C12H18IN (space group P21) was studied in r2SCAN+rVV10, where its C–H nearest-neighbor distance equals 1.08 angstrom, its shortest C–C bond length equals 1.38 angstrom, its C–N nearest-neighbor distance equals 1.49 angstrom and its H–I nearest-neighbor distance equals 2.84 angstrom.
Pt₆Cu₅Si (space group Cmmm) was studied in r2SCAN, where its average Bader volume of Pt equals 17.1 Å³, its average Bader volume of Cu equals 10.0 Å³ and its average Bader volume of Si equals 8.7 Å³.
Within r2SCAN, ordered Zr₀.₅Ti₀.₅O₂ (space group I4₁/a) is found to have an average Bader volume of Zr of 9.7 Å³, an average Bader volume of Ti of 7.3 Å³ and an average Bader volume of O of 11.9 Å³.
Within r2SCAN, Pt4Cu3Ga2 (space group C2/m) is found to have a 4p orbital population per Ga atom (occupied states) of 2.4 and a DOS-weighted average of E − E_F over occupied Ga 4p states of -4.71 eV.
Within HSE06, ordered Hg₀.₅Cd₀.₅Br (space group R3̄m) is found to have a calculated minimum direct band gap of 2.99 eV, a bandgap calculated with spin–orbit coupling (SOC) of 2.07 eV and a calculated spin-orbit-corrected direct band-gap energy of 2.98 eV.
Ti₄NbRu₃ (space group Pmmm) was studied in r2SCAN, where its 3d orbital population per Ti atom (occupied states) equals 2.8, its DOS-weighted average of E − E_F over occupied Ti 3d states equals -2.02 eV, its 4d orbital population per Nb atom (occupied states) equals 4.5, its DOS-weighted average of E − E_F over occupied Nb 4d states equals -1.69 eV, its 4d orbital population per Ru atom (occupied states) equals 7.4 and its DOS-weighted average of E − E_F over occupied Ru 4d states equals -2.63 eV.
Ta₂WTe₆ (space group C2/m) was studied in HSE06, where its bandgap calculated with spin–orbit coupling (SOC) equals 0.00 eV.
Within r2SCAN, Sc₄Hf₂Zr (space group Immm) (remark: metallic, and in good metals electrons carry most of the heat) is found to have a B/G ratio of 1.61, a v_l of 4.59 km/s, a shear sound velocity of 2.68 km/s, an average acoustic velocity of 2.97 km/s, a Debye temperature θ_D of 308 K and a lower limit of lattice thermal conductivity of 0.67 W m⁻¹ K⁻¹.
Within r2SCAN, Ti₂GaC (space group R3̄m) is found to have a Ti–C nearest-neighbor distance of 2.11 angstrom and a Ti–Ga nearest-neighbor distance of 2.82 angstrom.
La₃Pd₈Cu (space group R3m) was studied in r2SCAN, where its Fermi-level density of states equals 0.33 per eV per atom.
ordered Rb₀.₂₅Na₀.₇₅CaBr₃ (space group Im3̄) was studied in r2SCAN+rVV10, where its electron DOS mass m_de equals 0.35 m_e, its effective DOS N_c (T = 300 K) equals 5.2e+18 per cm³, its energy offset of the second conduction band from the first equals 0.63 eV, its hole mass equals 3.8 m_e, its hole density-of-states effective mass equals 7.9 m_e and its effective DOS N_v (T = 300 K) equals 5.6e+20 per cm³.
Zr₈Cu₃Ag (space group P4/mmm) was studied in r2SCAN, where its spectral reflectance R(λ) at 450 nm equals 63 %, its spectral reflectance R(λ) at 550 nm equals 57 %, its spectral reflectance R(λ) at 633 nm equals 56 % and its spectral reflectance R(λ) at 650 nm equals 57 %.